Computed values

Pt3Pd5Si4 (P3m1) was studied in MACE-MPA-0 (machine-learned potential), where its softest optical mode frequency at q = 0 (negative if unstable) equals 56.29 1/cm.
Within SevenNet-l3i5 (machine-learned potential), RbAlSiO4 (P6_3) is found to have a softest optical mode frequency at q = 0 (negative if unstable) of 63.67 1/cm.
ordered Sn0.125Ge0.125Si0.75 (R3m) was studied in PET-MAD-S 1.6 (machine-learned potential), where its softest optical mode frequency at q = 0 (negative if unstable) equals 99.81 1/cm.
TiNbAl6 (P4/mmm) was studied in DFT-PBEsol, where its softest optical mode frequency at q = 0 (negative if unstable) equals 158.7 1/cm.